Simulation summary

Task: estimate the r2SCAN + T-matrix and Boltzmann transport result for Al on Ge's site in diamond-cubic Ge [Fd-3m] (charge -1, no free-carrier scattering, 1e20 defects/cm³) (remark: this method missed its lab check on dopants that give free carriers).
Answer: mean phonon-defect scattering rate (0.5 THz) 0.010 ns⁻¹, mean phonon-defect scattering rate (1 THz) 0.17 ns⁻¹, mean phonon-defect scattering rate (1.5 THz) 1.2 ns⁻¹, mean phonon-defect scattering rate (2 THz) 9.7 ns⁻¹, mean phonon-defect scattering rate (3 THz) 17 ns⁻¹ and mean phonon-defect scattering rate (4 THz) 8.5 ns⁻¹

Task: estimate the r2SCAN + T-matrix and Boltzmann transport result for a substitutional La dopant in carbon [#227] (net charge -1 per defect, number density 1 x 10^20/cm^3, scattering by free charge carriers excluded) (remark: this method missed its lab check on dopants that give free carriers).
Answer: mean phonon-defect scattering rate (4 THz) 780 ns⁻¹, mean phonon-defect scattering rate (6 THz) 66 ns⁻¹, mean phonon-defect scattering rate (8 THz) 45 ns⁻¹, mean phonon-defect scattering rate (12 THz) 75 ns⁻¹, mean phonon-defect scattering rate (16 THz) 150 ns⁻¹ and mean phonon-defect scattering rate (24 THz) 170 ns⁻¹

Task: estimate the HSE06 (partly with r2SCAN force constants) + T-matrix and Boltzmann transport result for a substitutional Sn impurity at the As site in c-boron arsenide (net charge -1 per defect, number density 1 x 10^20/cm^3, scattering by free charge carriers excluded) (remark: the same calculation in r2SCAN missed its lab check on dopants that give free carriers).
Answer: mean phonon-defect scattering rate (1.5 THz) 0.12 ns⁻¹, mean phonon-defect scattering rate (2 THz) 0.47 ns⁻¹, mean phonon-defect scattering rate (3 THz) 6.1 ns⁻¹, mean phonon-defect scattering rate (4 THz) 84 ns⁻¹, mean phonon-defect scattering rate (6 THz) 43 ns⁻¹ and mean phonon-defect scattering rate (8 THz) 29 ns⁻¹

Q: What does HSE06 (partly with r2SCAN force constants) + T-matrix and Boltzmann transport give for a substitutional N impurity at the O site in monoclinic hafnium oxide [#14] (1×10²⁰ defects per cm³ on 3-coordinated O sites, each of charge -1, excluding phonon scattering by free carriers) (remark: the same calculation in r2SCAN missed its lab check on dopants that give free carriers; the defect's scattering is probably a little low; the host's anharmonic force constants fit less well than usual)?
A: The mean phonon-defect scattering rate (1.5 THz) is 0.20 ns⁻¹, the mean phonon-defect scattering rate (2 THz) is 0.84 ns⁻¹, the mean phonon-defect scattering rate (3 THz) is 12 ns⁻¹, the mean phonon-defect scattering rate (4 THz) is 15 ns⁻¹, the mean phonon-defect scattering rate (6 THz) is 14 ns⁻¹ and the mean phonon-defect scattering rate (8 THz) is 24 ns⁻¹.

Q: What does PBEsol (partly with r2SCAN force constants) + T-matrix and Boltzmann transport give for a substitutional Gd impurity at the Al site in alpha-alumina (uncharged defects, concentration 1×10^20 cm^-3) (remark: the same calculation in r2SCAN missed its lab check)?
A: The mean phonon-defect scattering rate (2 THz) is 7.1 ns⁻¹, the mean phonon-defect scattering rate (3 THz) is 280 ns⁻¹, the mean phonon-defect scattering rate (4 THz) is 330 ns⁻¹, the mean phonon-defect scattering rate (6 THz) is 130 ns⁻¹, the mean phonon-defect scattering rate (8 THz) is 150 ns⁻¹ and the mean phonon-defect scattering rate (12 THz) is 170 ns⁻¹.

Task: estimate the PBEsol (partly with r2SCAN force constants) + T-matrix and Boltzmann transport result for a substitutional Na impurity at the Al site in aluminum nitride (net charge -2 per defect, number density 1 x 10^20/cm^3, scattering by free charge carriers excluded) (remark: the same calculation in r2SCAN missed its lab check on dopants that give free carriers; the defect's scattering is probably a little low).
Answer: mean phonon-defect scattering rate (2 THz) 0.62 ns⁻¹, mean phonon-defect scattering rate (3 THz) 3.6 ns⁻¹, mean phonon-defect scattering rate (4 THz) 19 ns⁻¹, mean phonon-defect scattering rate (6 THz) 160 ns⁻¹, mean phonon-defect scattering rate (8 THz) 110 ns⁻¹ and mean phonon-defect scattering rate (12 THz) 110 ns⁻¹

Q: What does HSE06 (partly with r2SCAN force constants) + T-matrix and Boltzmann transport give for a substitutional Ru impurity at the Ga site in gallium arsenide (net charge +1 per defect, number density 1 x 10^20/cm^3, scattering by free charge carriers excluded) (remark: the same calculation in r2SCAN missed its lab check on dopants that give free carriers; the defect's scattering is probably a little low; from a small supercell, whose images affect the defect strongly)?
A: The mean phonon-defect scattering rate (0.5 THz) is 0.0058 ns⁻¹, the mean phonon-defect scattering rate (1 THz) is 0.091 ns⁻¹, the mean phonon-defect scattering rate (1.5 THz) is 0.79 ns⁻¹, the mean phonon-defect scattering rate (2 THz) is 6.9 ns⁻¹, the mean phonon-defect scattering rate (3 THz) is 19 ns⁻¹ and the mean phonon-defect scattering rate (4 THz) is 8.0 ns⁻¹.

Task: estimate the PBEsol (partly with r2SCAN force constants) + T-matrix and Boltzmann transport result for a substitutional O impurity at the C site in 4H-silicon carbide (4H polytype, C(h) site, q = +2, no phonon-carrier scattering, defect concentration 1×10²⁰ cm⁻³) (remark: the same calculation in r2SCAN missed its lab check on dopants that give free carriers; the defect's scattering is probably a little low).
Answer: mean phonon-defect scattering rate (2 THz) 0.15 ns⁻¹, mean phonon-defect scattering rate (3 THz) 0.95 ns⁻¹, mean phonon-defect scattering rate (4 THz) 4.5 ns⁻¹, mean phonon-defect scattering rate (6 THz) 160 ns⁻¹, mean phonon-defect scattering rate (8 THz) 55 ns⁻¹ and mean phonon-defect scattering rate (12 THz) 55 ns⁻¹

Q: What does HSE06 (partly with r2SCAN force constants) + T-matrix and Boltzmann transport give for a substitutional Cl impurity at the O site in beta-gallium oxide [#12] (1 × 10²⁰ defects per cm³ in charge state +1, on the three-coordinate oxygen site next to two octahedrally coordinated gallium atoms, excluding scattering by free carriers) (remark: the same calculation in r2SCAN missed its lab check on dopants that give free carriers; the defect's scattering is probably a little low)?
A: The mean phonon-defect scattering rate (1.5 THz) is 1.1 ns⁻¹, the mean phonon-defect scattering rate (2 THz) is 5.8 ns⁻¹, the mean phonon-defect scattering rate (3 THz) is 40 ns⁻¹, the mean phonon-defect scattering rate (4 THz) is 62 ns⁻¹ and the mean phonon-defect scattering rate (6 THz) is 68 ns⁻¹.

Q: What does HSE06 (partly with r2SCAN force constants) + T-matrix and Boltzmann transport give for As on N's site in BN [F-43m] (neutral, 1e20 defects/cm³) (remark: the same calculation in r2SCAN missed its lab check)?
A: The mean phonon-defect scattering rate (3 THz) is 0.65 ns⁻¹, the mean phonon-defect scattering rate (4 THz) is 2.5 ns⁻¹, the mean phonon-defect scattering rate (6 THz) is 29 ns⁻¹, the mean phonon-defect scattering rate (8 THz) is 390 ns⁻¹, the mean phonon-defect scattering rate (12 THz) is 110 ns⁻¹ and the mean phonon-defect scattering rate (16 THz) is 110 ns⁻¹.

Q: What does PBEsol (partly with r2SCAN force constants) + T-matrix and Boltzmann transport give for a substitutional Y impurity at the Zn site in zinc oxide (net charge +1 per defect, number density 1 x 10^20/cm^3, scattering by free charge carriers excluded) (remark: the same calculation in r2SCAN missed its lab check on dopants that give free carriers; the defect's scattering is probably a little low; the longest shear waves are probably too slow)?
A: The mean phonon-defect scattering rate (0.5 THz) is 0.33 ns⁻¹ and the mean phonon-defect scattering rate (1 THz) is 5.5 ns⁻¹.

Q: What does r2SCAN + T-matrix and Boltzmann transport give for a Mg interstitial defect in indium gallium zinc oxide [#160] (ordered structure, +2 charge state, defect concentration 1×10²⁰ cm⁻³, electron-phonon scattering neglected) (remark: this method missed its lab check on dopants that give free carriers; the defect's scattering is probably a little low; the real, disordered material conducts heat much less well)?
A: The mean phonon-defect scattering rate (0.5 THz) is 0.025 ns⁻¹, the mean phonon-defect scattering rate (1 THz) is 0.35 ns⁻¹, the mean phonon-defect scattering rate (1.5 THz) is 2.1 ns⁻¹, the mean phonon-defect scattering rate (2 THz) is 9.0 ns⁻¹, the mean phonon-defect scattering rate (3 THz) is 110 ns⁻¹ and the mean phonon-defect scattering rate (4 THz) is 140 ns⁻¹.

Task: estimate the r2SCAN + T-matrix and Boltzmann transport result for a H interstitial defect in wurtzite beryllium oxide [#186] (net charge +1 per defect, number density 1 x 10^20/cm^3, scattering by free charge carriers excluded) (remark: this method missed its lab check on dopants that give free carriers; the defect's scattering is probably a little low; rough, as an atom is too loosely held to be harmonic).
Answer: mean phonon-defect scattering rate (3 THz) 24 ns⁻¹, mean phonon-defect scattering rate (4 THz) 380 ns⁻¹, mean phonon-defect scattering rate (6 THz) 90 ns⁻¹, mean phonon-defect scattering rate (8 THz) 47 ns⁻¹, mean phonon-defect scattering rate (12 THz) 83 ns⁻¹ and mean phonon-defect scattering rate (16 THz) 140 ns⁻¹

Task: estimate the PBEsol (partly with r2SCAN force constants) + T-matrix and Boltzmann transport result for P on Si's site in β-Si3N4 [P63/m] (charge -1, P relaxed off the site, like an interstitial beside a vacancy, no free-carrier scattering, 1e20 defects/cm³) (remark: the same calculation in r2SCAN missed its lab check on dopants that give free carriers; the defect's scattering is probably a little low; this method makes the pure crystal's conductivity far too high).
Answer: mean phonon-defect scattering rate (2 THz) 0.78 ns⁻¹, mean phonon-defect scattering rate (3 THz) 7.4 ns⁻¹, mean phonon-defect scattering rate (4 THz) 10 ns⁻¹, mean phonon-defect scattering rate (6 THz) 130 ns⁻¹, mean phonon-defect scattering rate (8 THz) 140 ns⁻¹ and mean phonon-defect scattering rate (12 THz) 120 ns⁻¹

Q: What does r2SCAN + T-matrix and Boltzmann transport give for a substitutional N dopant in silicon (net charge +1 per defect, number density 1 x 10^20/cm^3, scattering by free charge carriers excluded) (remark: this method missed its lab check on dopants that give free carriers)?
A: The mean phonon-defect scattering rate (1 THz) is 0.015 ns⁻¹, the mean phonon-defect scattering rate (1.5 THz) is 0.083 ns⁻¹, the mean phonon-defect scattering rate (2 THz) is 0.31 ns⁻¹, the mean phonon-defect scattering rate (3 THz) is 3.2 ns⁻¹, the mean phonon-defect scattering rate (4 THz) is 29 ns⁻¹ and the mean phonon-defect scattering rate (6 THz) is 73 ns⁻¹.

Task: estimate the PBEsol (partly with r2SCAN force constants) + T-matrix and Boltzmann transport result for a P interstitial defect in zincblende Ge0.5Si0.5 (ordered structure, +1 charge state, defect concentration 1×10²⁰ cm⁻³, electron-phonon scattering neglected) (remark: the same calculation in r2SCAN missed its lab check on dopants that give free carriers; from a small supercell, whose images affect the defect strongly; the real, disordered material conducts heat much less well; the force constants are rough).
Answer: mean phonon-defect scattering rate (0.5 THz) 0.0086 ns⁻¹, mean phonon-defect scattering rate (1 THz) 0.18 ns⁻¹, mean phonon-defect scattering rate (1.5 THz) 2.8 ns⁻¹, mean phonon-defect scattering rate (2 THz) 110 ns⁻¹, mean phonon-defect scattering rate (3 THz) 87 ns⁻¹ and mean phonon-defect scattering rate (4 THz) 120 ns⁻¹

Q: What does r2SCAN + T-matrix and Boltzmann transport give for a substitutional Ru impurity at the In site in indium phosphide (net charge +1 per defect, number density 1 x 10^20/cm^3, scattering by free charge carriers excluded) (remark: this method missed its lab check on dopants that give free carriers; the defect's scattering is probably a little low)?
A: The mean phonon-defect scattering rate (0.5 THz) is 0.015 ns⁻¹, the mean phonon-defect scattering rate (1 THz) is 0.49 ns⁻¹, the mean phonon-defect scattering rate (1.5 THz) is 8.4 ns⁻¹, the mean phonon-defect scattering rate (2 THz) is 37 ns⁻¹ and the mean phonon-defect scattering rate (3 THz) is 54 ns⁻¹.

Q: What does r2SCAN + T-matrix and Boltzmann transport give for a substitutional C impurity at the In site in indium arsenide (net charge +1 per defect, number density 1 x 10^20/cm^3, scattering by free charge carriers excluded) (remark: this method missed its lab check on dopants that give free carriers; the defect's scattering is probably a little low; the host's gap nearly or wholly closes in this functional)?
A: The mean phonon-defect scattering rate (0.5 THz) is 0.099 ns⁻¹, the mean phonon-defect scattering rate (1 THz) is 3.7 ns⁻¹, the mean phonon-defect scattering rate (1.5 THz) is 43 ns⁻¹ and the mean phonon-defect scattering rate (2 THz) is 74 ns⁻¹.

Q: What does HSE06 (partly with r2SCAN force constants) + T-matrix and Boltzmann transport give for a substitutional W impurity at the Al site in zincblende aluminum phosphide (q = +1, S = 2/2, without phonon–carrier scattering, n_def = 1×10²⁰ cm⁻³) (remark: the same calculation in r2SCAN missed its lab check on dopants that give free carriers; the defect's scattering is probably a little low; leaves out scattering by the defect's spin or reorientation)?
A: The mean phonon-defect scattering rate (1 THz) is 1.6 ns⁻¹, the mean phonon-defect scattering rate (1.5 THz) is 16 ns⁻¹, the mean phonon-defect scattering rate (2 THz) is 200 ns⁻¹, the mean phonon-defect scattering rate (3 THz) is 130 ns⁻¹, the mean phonon-defect scattering rate (4 THz) is 84 ns⁻¹ and the mean phonon-defect scattering rate (6 THz) is 79 ns⁻¹.

Task: estimate the r2SCAN + T-matrix and Boltzmann transport result for Mo on Ga's site in zinc-blende GaP [F-43m] (charge -1, no free-carrier scattering, 1e20 defects/cm³) (remark: this method missed its lab check on dopants that give free carriers; the defect's scattering is probably a little low).
Answer: mean phonon-defect scattering rate (0.5 THz) 0.0034 ns⁻¹, mean phonon-defect scattering rate (1 THz) 0.049 ns⁻¹, mean phonon-defect scattering rate (1.5 THz) 0.23 ns⁻¹, mean phonon-defect scattering rate (2 THz) 1.1 ns⁻¹ and mean phonon-defect scattering rate (3 THz) 20 ns⁻¹

Q: What does HSE06 (partly with r2SCAN force constants) + T-matrix and Boltzmann transport give for a substitutional Sc impurity at the In site in bixbyite indium oxide (In site with C2 symmetry, neutral charge state, defect concentration 1 × 10²⁰ cm⁻³) (remark: the same calculation in r2SCAN missed its lab check)?
A: The mean phonon-defect scattering rate (0.5 THz) is 0.0056 ns⁻¹, the mean phonon-defect scattering rate (1 THz) is 0.085 ns⁻¹, the mean phonon-defect scattering rate (1.5 THz) is 0.42 ns⁻¹, the mean phonon-defect scattering rate (2 THz) is 1.3 ns⁻¹, the mean phonon-defect scattering rate (3 THz) is 8.6 ns⁻¹ and the mean phonon-defect scattering rate (4 THz) is 27 ns⁻¹.

Q: What does PBEsol (partly with r2SCAN force constants) + T-matrix and Boltzmann transport give for a substitutional Ti impurity at the Al site in aluminum arsenide (net charge +1 per defect, number density 1 x 10^20/cm^3, scattering by free charge carriers excluded) (remark: the same calculation in r2SCAN missed its lab check on dopants that give free carriers; the defect's scattering is probably a little low)?
A: The mean phonon-defect scattering rate (0.5 THz) is 0.051 ns⁻¹, the mean phonon-defect scattering rate (1 THz) is 1.0 ns⁻¹, the mean phonon-defect scattering rate (1.5 THz) is 7.0 ns⁻¹, the mean phonon-defect scattering rate (2 THz) is 48 ns⁻¹, the mean phonon-defect scattering rate (3 THz) is 58 ns⁻¹ and the mean phonon-defect scattering rate (4 THz) is 50 ns⁻¹.

Task: estimate the HSE06 (partly with r2SCAN force constants) + T-matrix and Boltzmann transport result for Sn on In's site in wurtzite InN [P63mc] (charge +1, no free-carrier scattering, 1e20 defects/cm³) (remark: the same calculation in r2SCAN missed its lab check on dopants that give free carriers; the defect's scattering is probably a little low).
Answer: mean phonon-defect scattering rate (0.5 THz) 0.0025 ns⁻¹, mean phonon-defect scattering rate (1 THz) 0.039 ns⁻¹, mean phonon-defect scattering rate (1.5 THz) 0.19 ns⁻¹, mean phonon-defect scattering rate (2 THz) 0.63 ns⁻¹, mean phonon-defect scattering rate (3 THz) 6.4 ns⁻¹ and mean phonon-defect scattering rate (4 THz) 8.7 ns⁻¹